{"formula": "monoclinic InZr2S4", "sg": "P2/m, No. 10", "xc": "r2SCAN+rVV10", "C44 [GPa]": 5.6, "C55 [GPa]": 12.5, "C66 [GPa]": 40.6, "C15 [GPa]": 2.0, "C25 [GPa]": -2.4, "C35 [GPa]": 3.4}
{"formula": "orthorhombic C4H7NO2S", "sg": "P2_12_12_1, No. 19", "xc": "r2SCAN+rVV10", "C11 [GPa]": 43.3, "C12 [GPa]": 13.5, "C13 [GPa]": 13.8, "C22 [GPa]": 23.7, "C23 [GPa]": 14.0, "C33 [GPa]": 33.6}